## Gd-doped polar orthorhombic Hf₀.₅Zr₀.₅O₂ (Pca2₁) with Gd on 12.5% of cation sites and charge-compensating vacancies on 3.12% of O sites, clamped to the polar phase's (111) plane at 0% biaxial strain, in its own lowest orientation, one quasi-random Hf14Zr14Gd4O62 cell
r2SCAN+rVV10 results
average Bader charge of Gd: 2.21 e
average Bader charge of Hf: 2.72 e
average Bader charge of Zr: 2.68 e
average Bader charge of O: -1.36 e